{"formula": "ordered W₀.₅Mo₀.₅O₃", "sg": "Pmc2₁, orthorhombic", "case": "+1% uniaxial strain along [010]", "xc": "HSE", "calculated band gap [eV]": 2.85}
{"formula": "ordered In₀.₂₅Sc₀.₇₅N", "sg": "Pmm2, orthorhombic", "case": "+3% biaxial strain in the (001) plane, other dimensions held", "xc": "HSE", "calculated band gap [eV]": 2.19}
{"formula": "CuF₃Li₂", "sg": "Immm, orthorhombic", "case": "at 4.5 GPa", "xc": "HSE06+D3(BJ)", "calculated band gap [eV]": 2.69}
{"formula": "stannite-type CuInSe₄Zn₂", "case": "at 0.5 GPa", "xc": "LDA", "remark": "doubtful: the gap is so narrow that the bands may be crossed or inverted", "calculated band gap [eV]": 0.04}